Calculated properties

Calculations on phenacite (beryllium silicate) with DFT-r2SCAN yield a mean on site force constant (Be) of 256 N/m, a mean on site force constant (Si) of 761 N/m and a mean on site force constant (O) of 366 N/m.
Calculations on ZnScInF6 (space group P312, No. 149) with DFT-r2SCAN yield a mean on site force constant (Zn) of 173 N/m, a mean on site force constant (Sc) of 315 N/m, a mean on site force constant (In) of 23 N/m and a mean on site force constant (F) of 97 N/m.
With DFT-r2SCAN, we obtain for AlSbO4 (space group Cmmm) a mean on site force constant (Al) of 273 N/m, a mean on site force constant (Sb) of 637 N/m and a mean on site force constant (O) of 282 N/m.
Calculations on Cd2ZnTe2Se (space group Cmc21) with r²SCAN+rVV10 yield a mean on site force constant (Cd) of 80 N/m, a mean on site force constant (Zn) of 88 N/m, a mean on site force constant (Te) of 112 N/m and a mean on site force constant (Se) of 122 N/m.
With r²SCAN+U, we obtain for LiLa4CoO8 (space group Cmmm, No. 65) a mean on site force constant (Li) of 86 N/m, a mean on site force constant (La) of 184 N/m, a mean on site force constant (Co) of 434 N/m and a mean on site force constant (O) of 145 N/m.
Calculations on BaV2SiO8 (space group P-3, No. 147) with DFT-r2SCAN yield a mean on site force constant (Ba) of 74 N/m, a mean on site force constant (V) of 833 N/m, a mean on site force constant (Si) of 419 N/m and a mean on site force constant (O) of 283 N/m.
With DFT-r2SCAN, we obtain for Ba3NbF10 (space group Cmcm, No. 63) a mean on site force constant (Ba) of 108 N/m, a mean on site force constant (Nb) of 496 N/m and a mean on site force constant (F) of 98 N/m.
Calculations on BaGa2SiS6 (space group P1, No. 1) with DFT-r2SCAN yield a mean on site force constant (Ba) of 30 N/m, a mean on site force constant (Ga) of 192 N/m, a mean on site force constant (Si) of 316 N/m and a mean on site force constant (S) of 153 N/m.
With r²SCAN+U, we obtain for GaGeMoO6 (space group P4_2nm, No. 102) a mean on site force constant (Ga) of 257 N/m, a mean on site force constant (Ge) of 377 N/m, a mean on site force constant (Mo) of 527 N/m and a mean on site force constant (O) of 258 N/m.
With DFT-r2SCAN, we obtain for Hf3Cu4Si2 (space group P-62m, No. 189) a mean on site force constant (Hf) of 179 N/m, a mean on site force constant (Cu) of 121 N/m and a mean on site force constant (Si) of 197 N/m.
Calculations on MnP-type molybdenum monoarsenide (space group Pnma, No. 62) with DFT-r2SCAN yield a mean on site force constant (Mo) of 212 N/m and a mean on site force constant (As) of 196 N/m.
Calculations on Sr6Mg23 (space group Fm-3m, No. 225) with DFT-r2SCAN yield a mean on site force constant (Sr) of 43 N/m and a mean on site force constant (Mg) of 46 N/m.